DFT results

Al₂Ni₇Sc₃ [R-3m, rhombohedral] by r²SCAN -> number of electrons in occupied 3d states per Sc atom 1.9, barycentre of the filled part of the Sc 3d band referenced to the Fermi energy -2.25 eV, number of electrons in occupied 3d states per Ni atom 8.9, barycentre of the filled part of the Ni 3d band referenced to the Fermi energy -2.15 eV, number of electrons in occupied 3p states per Al atom 2.5, barycentre of the filled part of the Al 3p band referenced to the Fermi energy -3.82 eV
CrAgO₂F₂ [P2₁/m, monoclinic] by r2SCAN+U -> number of electrons in occupied 2p states per F atom 5.6, centroid of the occupied F 2p PDOS (E_VBM = 0) -4.19 eV
Pt₈YP₂ [C2/m, monoclinic] by r²SCAN -> number of electrons in occupied 4d states per Y atom 1.9, barycentre of the filled part of the Y 4d band referenced to the Fermi energy -3.48 eV, number of electrons in occupied 5d states per Pt atom 8.9, barycentre of the filled part of the Pt 5d band referenced to the Fermi energy -3.64 eV, number of electrons in occupied 3p states per P atom 3.4, barycentre of the filled part of the P 3p band referenced to the Fermi energy -6.33 eV
BiRh₂Y₅ [I4/mcm, tetragonal] by r²SCAN -> number of electrons in occupied 6p states per Bi atom 3.9, barycentre of the filled part of the Bi 6p band referenced to the Fermi energy -3.03 eV
TlLiCsSb [R3m, rhombohedral] by r2SCAN+rVV10 -> number of electrons in occupied 5p states per Cs atom 5.9, centroid of the occupied Cs 5p PDOS (E_VBM = 0) -9.98 eV, number of electrons in occupied 6s states per Tl atom 1.7, centroid of the occupied Tl 6s PDOS (E_VBM = 0) -5.85 eV, number of electrons in occupied 6p states per Tl atom 1.7, number of electrons in occupied 5s states per Sb atom 1.6
NaMnAsO4 [Pnma] by r2SCAN+U -> number of electrons in occupied 2p states per O atom 5.1, centroid of the occupied O 2p PDOS (E_VBM = 0) -3.57 eV
Sr2Pd3CuSn4 [P-4m2] by r²SCAN -> number of electrons in occupied 5p states per Sn atom 3.0, barycentre of the filled part of the Sn 5p band referenced to the Fermi energy -2.71 eV
PbK₆O₅ [I4mm, tetragonal] by r²SCAN -> number of electrons in occupied 3p states per K atom 6.0, centroid of the occupied K 3p PDOS (E_VBM = 0) -12.97 eV, number of electrons in occupied 6s states per Pb atom 1.2, centroid of the occupied Pb 6s PDOS (E_VBM = 0) -6.60 eV, number of electrons in occupied 6p states per Pb atom 1.0, centroid of the occupied Pb 6p PDOS (E_VBM = 0) -2.10 eV
Ga₁₁Ca₃ [Immm, orthorhombic] by r²SCAN -> number of electrons in occupied 4s states per Ga atom 1.1, barycentre of the filled part of the Ga 4s band referenced to the Fermi energy -6.34 eV, number of electrons in occupied 4p states per Ga atom 2.2, barycentre of the filled part of the Ga 4p band referenced to the Fermi energy -3.58 eV
Sn₃PdRu₂Sc₃ [P-62m, hexagonal] by r²SCAN -> number of electrons in occupied 5s states per Sn atom 1.4, barycentre of the filled part of the Sn 5s band referenced to the Fermi energy -7.92 eV, number of electrons in occupied 5p states per Sn atom 2.9, barycentre of the filled part of the Sn 5p band referenced to the Fermi energy -3.07 eV
TiV4Mo3 [P4/mmm] by r²SCAN -> number of electrons in occupied 3d states per Ti atom 2.9, barycentre of the filled part of the Ti 3d band referenced to the Fermi energy -1.47 eV, number of electrons in occupied 3d states per V atom 3.9, barycentre of the filled part of the V 3d band referenced to the Fermi energy -1.51 eV, number of electrons in occupied 4d states per Mo atom 5.4, barycentre of the filled part of the Mo 4d band referenced to the Fermi energy -2.11 eV
Sn₃Pt₁₂Pd [P4/mmm, tetragonal] by r²SCAN -> number of electrons in occupied 4d states per Pd atom 9.2, barycentre of the filled part of the Pd 4d band referenced to the Fermi energy -2.56 eV, number of electrons in occupied 5d states per Pt atom 9.0, barycentre of the filled part of the Pt 5d band referenced to the Fermi energy -3.36 eV, number of electrons in occupied 5s states per Sn atom 1.4, barycentre of the filled part of the Sn 5s band referenced to the Fermi energy -8.37 eV
RhNiSrAs₂ [P4/nmm, tetragonal] by r²SCAN -> number of electrons in occupied 3d states per Ni atom 8.9, barycentre of the filled part of the Ni 3d band referenced to the Fermi energy -2.12 eV, number of electrons in occupied 4d states per Rh atom 8.4, barycentre of the filled part of the Rh 4d band referenced to the Fermi energy -2.90 eV, number of electrons in occupied 4s states per As atom 1.7, barycentre of the filled part of the As 4s band referenced to the Fermi energy -11.70 eV
Na₄Al₃CrP₈O₂₈ [P1, triclinic] by r2SCAN+U -> number of electrons in occupied 2p states per O atom 5.1, centroid of the occupied O 2p PDOS (E_VBM = 0) -3.60 eV
Mn₅LaP₃ [Cmcm, orthorhombic] by r²SCAN -> number of electrons in occupied 5d states per La atom 2.3, barycentre of the filled part of the La 5d band referenced to the Fermi energy -3.09 eV, number of electrons in occupied 4f states per La atom 0.2, barycentre of the filled part of the La 4f band referenced to the Fermi energy -1.99 eV, number of electrons in occupied 3d states per Mn atom 5.8, barycentre of the filled part of the Mn 3d band referenced to the Fermi energy -2.82 eV
NiHo₂BaO₅ [Immm, orthorhombic] by r2SCAN+U -> number of electrons in occupied 2p states per O atom 5.1, centroid of the occupied O 2p PDOS (E_VBM = 0) -2.53 eV
LaRuP2 [P21/m] by r²SCAN -> number of electrons in occupied 3p states per P atom 3.4, barycentre of the filled part of the P 3p band referenced to the Fermi energy -3.97 eV
Ir2AuIn4 [R-3m] by r²SCAN -> number of electrons in occupied 5p states per In atom 1.8, barycentre of the filled part of the In 5p band referenced to the Fermi energy -3.60 eV
C₆H₁₀N₄O₄ [P-1, triclinic] by r2SCAN+rVV10 -> number of electrons in occupied 2p states per C atom 2.4, centroid of the occupied C 2p PDOS (E_VBM = 0) -6.31 eV, number of electrons in occupied 1s states per H atom 0.6, centroid of the occupied H 1s PDOS (E_VBM = 0) -6.24 eV, number of electrons in occupied 2p states per O atom 4.5, centroid of the occupied O 2p PDOS (E_VBM = 0) -4.20 eV
Al₇Ag₂YCa₂ [R-3m, rhombohedral] by r²SCAN -> number of electrons in occupied 4d states per Y atom 2.1, barycentre of the filled part of the Y 4d band referenced to the Fermi energy -2.20 eV, number of electrons in occupied 4d states per Ag atom 9.7, barycentre of the filled part of the Ag 4d band referenced to the Fermi energy -5.98 eV, number of electrons in occupied 3p states per Al atom 2.5, barycentre of the filled part of the Al 3p band referenced to the Fermi energy -3.12 eV
ScCuTlCl₆ [C2, monoclinic] by r2SCAN+U+rVV10 -> number of electrons in occupied 6s states per Tl atom 2.0, centroid of the occupied Tl 6s PDOS (E_VBM = 0) -2.67 eV, number of electrons in occupied 6p states per Tl atom 0.7, number of electrons in occupied 3d states per Cu atom 9.3, centroid of the occupied Cu 3d PDOS (E_VBM = 0) -3.53 eV, number of electrons in occupied 3d states per Sc atom 1.5
IrAgTe₄ [P2/m, monoclinic] by r2SCAN+rVV10 -> number of electrons in occupied 4d states per Ag atom 9.7, barycentre of the filled part of the Ag 4d band referenced to the Fermi energy -5.15 eV, number of electrons in occupied 5d states per Ir atom 8.1, barycentre of the filled part of the Ir 5d band referenced to the Fermi energy -3.09 eV, number of electrons in occupied 5s states per Te atom 1.9, barycentre of the filled part of the Te 5s band referenced to the Fermi energy -11.68 eV
RuLa₂Ba₄SbO₁₂ [C2/m, monoclinic] by r²SCAN -> number of electrons in occupied 5p states per Ba atom 5.9, centroid of the occupied Ba 5p PDOS (E_VBM = 0) -11.40 eV, number of electrons in occupied 5d states per La atom 1.4, centroid of the occupied La 5d PDOS (E_VBM = 0) -2.89 eV, number of electrons in occupied 4f states per La atom 0.3, centroid of the occupied La 4f PDOS (E_VBM = 0) -1.84 eV
Ca3Sn2 [P4/mbm] by r²SCAN -> number of electrons in occupied 5s states per Sn atom 1.7, barycentre of the filled part of the Sn 5s band referenced to the Fermi energy -7.06 eV, number of electrons in occupied 5p states per Sn atom 3.9, barycentre of the filled part of the Sn 5p band referenced to the Fermi energy -1.66 eV
C₁₆H₁₆N₂S₂ [P-1, triclinic] by r2SCAN+rVV10 -> number of electrons in occupied 2p states per C atom 2.8, centroid of the occupied C 2p PDOS (E_VBM = 0) -5.02 eV, number of electrons in occupied 1s states per H atom 0.7, centroid of the occupied H 1s PDOS (E_VBM = 0) -5.99 eV, number of electrons in occupied 2p states per N atom 3.5, centroid of the occupied N 2p PDOS (E_VBM = 0) -5.93 eV
Co₂SrAs₂ [I4/mmm, tetragonal] by r²SCAN -> number of electrons in occupied 3d states per Co atom 7.9, barycentre of the filled part of the Co 3d band referenced to the Fermi energy -2.17 eV, number of electrons in occupied 4s states per As atom 1.7, barycentre of the filled part of the As 4s band referenced to the Fermi energy -11.88 eV, number of electrons in occupied 4p states per As atom 4.1, barycentre of the filled part of the As 4p band referenced to the Fermi energy -4.06 eV
Fe₃NiSr₄O₁₂ [Im-3m, cubic] by r2SCAN+U -> number of electrons in occupied 3d states per Ni atom 8.0, barycentre of the filled part of the Ni 3d band referenced to the Fermi energy -3.59 eV, number of electrons in occupied 3d states per Fe atom 5.6, barycentre of the filled part of the Fe 3d band referenced to the Fermi energy -5.78 eV, number of electrons in occupied 2p states per O atom 5.1, barycentre of the filled part of the O 2p band referenced to the Fermi energy -2.39 eV
Ba3Cu2Au4 [C2/m] by r²SCAN -> number of electrons in occupied 5p states per Ba atom 6.0, barycentre of the filled part of the Ba 5p band referenced to the Fermi energy -14.02 eV, number of electrons in occupied 3d states per Cu atom 9.9, barycentre of the filled part of the Cu 3d band referenced to the Fermi energy -2.60 eV, number of electrons in occupied 5d states per Au atom 9.8, barycentre of the filled part of the Au 5d band referenced to the Fermi energy -4.70 eV
Sb₃Te [Cmcm, orthorhombic] by r2SCAN+rVV10 -> number of electrons in occupied 5s states per Sb atom 1.8, barycentre of the filled part of the Sb 5s band referenced to the Fermi energy -9.27 eV, number of electrons in occupied 5p states per Sb atom 3.1, barycentre of the filled part of the Sb 5p band referenced to the Fermi energy -3.27 eV, number of electrons in occupied 5s states per Te atom 1.9, barycentre of the filled part of the Te 5s band referenced to the Fermi energy -11.74 eV
LaAcPa2O8 [I-4m2] by r²SCAN -> number of electrons in occupied 5d states per La atom 1.1, centroid of the occupied La 5d PDOS (E_VBM = 0) -2.44 eV, number of electrons in occupied 4f states per La atom 0.2, centroid of the occupied La 4f PDOS (E_VBM = 0) -1.27 eV, number of electrons in occupied 6d states per Ac atom 1.1, centroid of the occupied Ac 6d PDOS (E_VBM = 0) -2.42 eV
CsPt(PO4)2 [R-3] by r²SCAN -> number of electrons in occupied 5p states per Cs atom 6.0, barycentre of the filled part of the Cs 5p band referenced to the Fermi energy -5.58 eV, number of electrons in occupied 5d states per Pt atom 7.4, barycentre of the filled part of the Pt 5d band referenced to the Fermi energy -4.23 eV, number of electrons in occupied 3p states per P atom 1.1, barycentre of the filled part of the P 3p band referenced to the Fermi energy -5.22 eV
PbBa₃Cl₈ [I4/mmm, tetragonal] by r2SCAN+rVV10 -> number of electrons in occupied 5p states per Ba atom 6.0, centroid of the occupied Ba 5p PDOS (E_VBM = 0) -10.42 eV, number of electrons in occupied 6s states per Pb atom 2.0, centroid of the occupied Pb 6s PDOS (E_VBM = 0) -5.64 eV, number of electrons in occupied 6p states per Pb atom 1.2, number of electrons in occupied 3p states per Cl atom 5.7